First-principles data

| crystal | space group | method | energy width ΔE of the hyperbolic window [eV] | avg. Im ε_inter for λ from 800 to 2500 nm |
|---|---|---|---|---|
| Ga8CoY2 | P4/mmm | r2SCAN | 0.00 | 38 |
| Sc2MgNi3 | P4/mmm | r2SCAN | 0.00 | 20 |
| Bi2Au2Ba | P4/nmm | r²SCAN+rVV10 | 0.00 | 20 |
| SnAu3Ba | I4mm | r2SCAN | 0.00 | 37 |
| Zn2PtIr | P4/mmm | r2SCAN | 0.00 | 24 |
| CaMg4Zn2 | Cmmm | r2SCAN | 0.00 | 35 |
| AlZr2Sc | I4/mmm | r2SCAN | 0.00 | 37 |
| Os3Th7 | P63mc | r2SCAN | 0.00 | 74 |
| Zn9Sc2Y | R-3m | r2SCAN | 0.00 | 33 |
| AlPd4Ca2Si3 | P-4m2 | r2SCAN | 0.00 | 38 |
| Ni2Zr3 | P4/mbm | r2SCAN | 0.00 | 57 |
| AlZr | Pbcm | r2SCAN | 0.00 | 41 |